CsRb$_7$Na$_{16}$Sb$_8$Se$_{32}$ in I$\bar{4}$2m by HSEsol → calculated energy gap including spin-orbit interaction 2.51 eV, density ρ 3.78 g/cm^3, decomposition energy (negative if stable) 0 meV/atom
NaAg$_3$Ta$_{12}$O$_{32}$ in P222 by DFT-HSE06 → calculated energy gap including spin-orbit interaction 3.75 eV, density ρ 9.49 g/cm^3, decomposition energy (negative if stable) 20 meV/atom
double perovskite Ba$_2$YBiO$_6$, gap: HSE06, wavelength: 589, thickness: 500 by HSE06 (with r²SCAN's spin-orbit coupling added) → calculated energy gap including spin-orbit interaction 3.97 eV, calculated direct–fundamental bandgap difference ΔE$_g$ with spin-orbit coupling (SOC) 0.01 eV
Zn$_8$Ge$_8$Te$_8$SO$_{47}$ in P1 by PBE0 → calculated energy gap including spin-orbit interaction 3.48 eV, density ρ 6.08 g/cm^3, decomposition energy (negative if stable) 105 meV/atom
Ca$_8$ZrTi$_7$Te$_8$O$_{48}$ in P312 by r²SCANh → calculated energy gap including spin-orbit interaction 4.05 eV, density ρ 4.55 g/cm^3, decomposition energy (negative if stable) 9 meV/atom
ZnSn$_7$Nb$_8$O$_{28}$ in C2 by r²SCANh → calculated energy gap including spin-orbit interaction 2.90 eV, density ρ 5.50 g/cm^3, decomposition energy (negative if stable) 121 meV/atom
Ca$_{16}$TiGe$_{15}$N$_{32}$ in I$\bar{4}$ by r²SCANh → calculated energy gap including spin-orbit interaction 4.18 eV, density ρ 4.40 g/cm^3, decomposition energy (negative if stable) 18 meV/atom
PbHg$_7$Zn$_{24}$Se$_{32}$ in Cm by HSEsol → calculated energy gap including spin-orbit interaction 1.25 eV, density ρ 6.19 g/cm^3, decomposition energy (negative if stable) 24 meV/atom